DD-RSH-CAM run on rutile MgF2 (P42/mnm), S on F's site finished: r_min(S–F), charge state q = +5 = 1.51 Å, S off-site displacement, q = +5 = 1.75 Å, r_min(S–F), charge state q = +4 = 1.52 Å, S off-site displacement, q = +4 = 1.59 Å, r_min(S–F), charge state q = +3 = 1.56 Å, S off-site displacement, q = +3 = 1.55 Å